Calculated properties

formula, symmetry, case, method, calculated energy gap [eV]
LuHfZr2, Cmmm, -, hybrid DFT (HSE06), 0.00
Fe2NiTe3, R-3c, -, hybrid DFT (HSE06), 0.00
In3AlNAs3, Pmm2, at 2 GPa, PBEsol+D3(BJ), 0.00
NiP, Cmcm, on the lattice of MoP, r2SCAN+SOC, 0.00